Q: What does r²SCAN give for Y2Rh6BC (space group Fm-3m)?
A: The minimum optical phonon frequency ω_min at the Γ point (imaginary modes negative) is 101.7 1/cm.

Q: What does PET-OMat-S (machine-learned potential) give for TaW5Ti2 (space group I4/mmm)?
A: The minimum optical phonon frequency ω_min at the Γ point (imaginary modes negative) is 116.0 1/cm.

Task: estimate the HISS result for In2SbSe (space group P4/mmm) (on the lattice of In2SbTe).
Answer: minimum optical phonon frequency ω_min at the Γ point (imaginary modes negative) -65.05 1/cm

Task: estimate the SevenNet-l3i5 (machine-learned potential) result for SrMgZnSi2 (space group I-4m2).
Answer: minimum optical phonon frequency ω_min at the Γ point (imaginary modes negative) 82.07 1/cm

Task: estimate the rVV10 result for SeF4 (selenium tetrafluoride) (space group P21) (at 2 GPa).
Answer: minimum optical phonon frequency ω_min at the Γ point (imaginary modes negative) 25.96 1/cm

Task: estimate the HSE result for Be2CdSSe2 (space group Cmc21) (on the lattice of Be2ZnSSe2).
Answer: minimum optical phonon frequency ω_min at the Γ point (imaginary modes negative) 61.99 1/cm

Task: estimate the r²SCAN result for MgFeO4 (space group Pnc2).
Answer: minimum optical phonon frequency ω_min at the Γ point (imaginary modes negative) 83.36 1/cm

Q: What does AM05 give for Mg4RhAg (space group P4/mmm)?
A: The minimum optical phonon frequency ω_min at the Γ point (imaginary modes negative) is 69.40 1/cm.

Task: estimate the GGA-PBEsol result for CaRu2Ge2 (space group I4/mmm).
Answer: minimum optical phonon frequency ω_min at the Γ point (imaginary modes negative) 117.8 1/cm, phonon contribution to the basal-plane electrical resistivity at 300 K 23.89 uOhm cm, e-ph resistivity at 300 K (I ∥ c) 53.84 uOhm cm, electron-phonon mass enhancement parameter λ 0.264 and electron mean free path (EMFP) at 300 K 7.312 nm

Q: What does MACE-MPA-0 (machine-learned potential) give for PbRuTeO6 (space group P312) (at 10 GPa)?
A: The minimum optical phonon frequency ω_min at the Γ point (imaginary modes negative) is 76.64 1/cm.

Task: estimate the r²SCAN result for K2LaTlI6 (space group R3).
Answer: minimum optical phonon frequency ω_min at the Γ point (imaginary modes negative) 25.47 1/cm, one-third of the trace of the high-frequency dielectric tensor 3.412, n_∞ (orientational average) 1.847 and linear birefringence (e-ray index minus o-ray index) 0.005

Q: What does r²SCAN+D3(BJ) give for ZnN2F2 (space group C2/m) (at 1 GPa)?
A: The minimum optical phonon frequency ω_min at the Γ point (imaginary modes negative) is 69.98 1/cm.